Computed values

With r2SCAN, we obtain for a Ga atom (bonded to 4 O; 3.63 Å from the defect) at interstitial H (charge -1; as a hydroxyl; nearest metals Ga at 2.4 Å, Ga at 2.4 Å, Ga at 2.6 Å, Ga at 2.9 Å and Ga at 3.0 Å) in gallium zinc oxide (amorphous, 2 Ga per 1 Zn) (remark: not checked against measurements; a learned potential made the glass; metals trap two of the electrons; includes a lasting rearrangement of the glass; without the cell's charged background, about 0.2 eV higher per unit of positive charge; with the core hole its sign may differ) an initial-state ΔBE(Ga 1s) vs. the Ga mean in the defect-free film of -0.18 eV and an initial-state Ga 1s core-level binding energy shift relative to the same atom in the defect-free structure of -0.10 eV.

Calculations on a Ga atom (bonded to 4 O; 3.89 Å from the defect) at interstitial H (charge -1; as H on metal; nearest metals Ga at 1.6 Å, Ga at 2.6 Å, Ga at 2.7 Å, Ga at 2.8 Å and Zn at 2.9 Å) in amorphous Ga-Zn oxide (Ga:Zn = 5:1) with r2SCAN (remark: not checked against measurements; a learned potential made the glass; usually not the lowest form at this charge; without the cell's charged background, about 0.2 eV higher per unit of positive charge; with the core hole its sign may differ) yield an initial-state ΔBE(Ga 1s) vs. the Ga mean in the defect-free film of -0.10 eV and an initial-state Ga 1s core-level binding energy shift relative to the same atom in the defect-free structure of -0.07 eV.

With r2SCAN, we obtain for a Ga atom (bonded to 4 O; 3.94 Å from the defect) at interstitial H (charge +1; as a hydroxyl; nearest metals Ga at 2.5 Å, Ga at 2.6 Å, In at 2.7 Å, Ga at 3.2 Å and Ga at 3.4 Å) in indium gallium oxide (amorphous, 1 In per 5 Ga) (remark: not checked against measurements; a learned potential made the glass; includes a lasting rearrangement of the glass; without the cell's charged background, about 0.2 eV higher per unit of positive charge; with the core hole its sign may differ) an initial-state ΔBE(Ga 1s) vs. the Ga mean in the defect-free film of -0.33 eV and an initial-state Ga 1s core-level binding energy shift relative to the same atom in the defect-free structure of -0.10 eV.

Calculations on a Ga atom (bonded to 4 O; 3.01 Å from the defect) at an O vacancy (charge +2; the missing O was bonded to 1 In and 2 Ga; nearest metals Ga at 2.6 Å, In at 2.6 Å, Ga at 2.8 Å, Ga at 3.0 Å and Ga at 3.2 Å) in amorphous oxide with a metal composition of In:Ga:Zn = 1:4:1 with r2SCAN (remark: not checked against measurements; a learned potential made the glass; without the cell's charged background, about 0.2 eV higher per unit of positive charge; with the core hole its sign may differ) yield an initial-state ΔBE(Ga 1s) vs. the Ga mean in the defect-free film of 0.25 eV and an initial-state Ga 1s core-level binding energy shift relative to the same atom in the defect-free structure of 0.30 eV.

Calculations on a Ga atom (bonded to 4 O; 3.30 Å from the defect) at interstitial H (charge -1; as a hydroxyl; nearest metals In at 2.5 Å, In at 2.5 Å, Zn at 2.9 Å, In at 2.9 Å and Zn at 3.0 Å) in amorphous oxide with a metal composition of In:Ga:Zn = 2:1:3 with r2SCAN (remark: not checked against measurements; a learned potential made the glass; metals trap two of the electrons, and in HSE06 such forms are almost never as stable as charge +1; includes a lasting rearrangement of the glass; without the cell's charged background, about 0.2 eV higher per unit of positive charge; with the core hole its sign may differ) yield an initial-state ΔBE(Ga 1s) vs. the Ga mean in the defect-free film of 0.04 eV and an initial-state Ga 1s core-level binding energy shift relative to the same atom in the defect-free structure of 0.03 eV.

Calculations on a Ga atom (bonded to 4 O; 3.22 Å from the defect) at interstitial H (charge +1; as a hydroxyl; nearest metals Zn at 2.3 Å, Zn at 2.4 Å, Zn at 2.5 Å, Ga at 2.8 Å and Zn at 2.8 Å) in amorphous In-Ga-Zn oxide (In:Ga:Zn = 1:3:6) with r2SCAN (remark: not checked against measurements; a learned potential made the glass; without the cell's charged background, about 0.2 eV higher per unit of positive charge; with the core hole its sign may differ) yield an initial-state ΔBE(Ga 1s) vs. the Ga mean in the defect-free film of 0.14 eV and an initial-state Ga 1s core-level binding energy shift relative to the same atom in the defect-free structure of 0.13 eV.

With r2SCAN, we obtain for a Ga atom (bonded to 4 O; 3.67 Å from the defect) at interstitial H (charge -1; as H on metal; nearest metals Zn at 1.6 Å, In at 2.0 Å, In at 2.7 Å, Ga at 3.1 Å and In at 3.4 Å) in amorphous oxide with a metal composition of In:Ga:Zn = 3:1:1 (remark: not checked against measurements; a learned potential made the glass; usually not the lowest form at this charge; without the cell's charged background, about 0.2 eV higher per unit of positive charge; with the core hole its sign may differ) an initial-state ΔBE(Ga 1s) vs. the Ga mean in the defect-free film of -0.33 eV and an initial-state Ga 1s core-level binding energy shift relative to the same atom in the defect-free structure of -0.18 eV.

With r2SCAN, we obtain for a Ga atom (bonded to 4 O; 3.38 Å from the defect) at interstitial H (charge +1; as a hydroxyl; nearest metals Ga at 2.5 Å, In at 2.7 Å, Zn at 2.8 Å, Ga at 3.1 Å and In at 3.1 Å) in amorphous In-Ga-Zn oxide (In:Ga:Zn = 3:2:1) (remark: not checked against measurements; a learned potential made the glass; includes a lasting rearrangement of the glass; without the cell's charged background, about 0.2 eV higher per unit of positive charge; with the core hole its sign may differ) an initial-state ΔBE(Ga 1s) vs. the Ga mean in the defect-free film of 0.25 eV and an initial-state Ga 1s core-level binding energy shift relative to the same atom in the defect-free structure of 0.13 eV.

With r2SCAN, we obtain for a Ga atom (bonded to 4 O; 3.61 Å from the defect) at interstitial H (charge -1; as H on metal; nearest metals Zn at 1.7 Å, Zn at 1.7 Å, Zn at 3.2 Å, Ga at 3.3 Å and Ga at 3.3 Å) in amorphous Ga-Zn oxide (Ga:Zn = 1:1) (remark: not checked against measurements; a learned potential made the glass; usually not the lowest form at this charge; without the cell's charged background, about 0.2 eV higher per unit of positive charge; with the core hole its sign may differ) an initial-state ΔBE(Ga 1s) vs. the Ga mean in the defect-free film of -0.37 eV and an initial-state Ga 1s core-level binding energy shift relative to the same atom in the defect-free structure of -0.04 eV.

Calculations on a Ga atom (neighbours O at 1.75, 1.77 and 1.78 Å; nearest metal Ga at 3.07 Å; 2.72 Å from the defect) at an O vacancy (charge +2; the missing O was bonded to 1 Ga and 2 Zn; nearest metals Zn at 2.2 Å, Ga at 2.7 Å, Zn at 2.8 Å, Zn at 3.0 Å and Ga at 3.5 Å) in non-crystalline InGaZnO4 formed by cooling at 3 kelvin per picosecond with r2SCAN (remark: not checked against measurements; a learned potential made the glass; includes a lasting rearrangement of the glass; without the cell's charged background, about 0.2 eV higher per unit of positive charge; with the core hole its sign may differ) yield an initial-state ΔBE(Ga 1s) vs. the Ga mean in the defect-free film of 1.06 eV and an initial-state Ga 1s core-level binding energy shift relative to the same atom in the defect-free structure of 1.57 eV.

With r2SCAN, we obtain for a Ga atom (bonded to 4 O; 3.76 Å from the defect) at an O vacancy (charge +2; the missing O was bonded to 3 Ga; nearest metals Ga at 2.2 Å, Ga at 2.6 Å, Ga at 2.6 Å, Ga at 3.1 Å and Ga at 3.2 Å) in indium gallium oxide (amorphous, 1 In per 2 Ga) (remark: not checked against measurements; a learned potential made the glass; includes a lasting rearrangement of the glass; without the cell's charged background, about 0.2 eV higher per unit of positive charge; with the core hole its sign may differ) an initial-state ΔBE(Ga 1s) vs. the Ga mean in the defect-free film of -0.03 eV and an initial-state Ga 1s core-level binding energy shift relative to the same atom in the defect-free structure of 0.23 eV.

Calculations on a Ga atom (bonded to 4 O; 3.83 Å from the defect) at an O vacancy holding one H (charge +1; as H on metal; the missing O was bonded to 1 In and 2 Ga; nearest metals Ga at 1.9 Å, In at 2.3 Å, Ga at 2.8 Å, In at 3.5 Å and In at 3.6 Å) in indium gallium oxide (amorphous, 1 In per 1 Ga) with r2SCAN (remark: not checked against measurements; a learned potential made the glass; without the cell's charged background, about 0.2 eV higher per unit of positive charge; with the core hole its sign may differ) yield an initial-state ΔBE(Ga 1s) vs. the Ga mean in the defect-free film of 0.25 eV and an initial-state Ga 1s core-level binding energy shift relative to the same atom in the defect-free structure of -0.11 eV.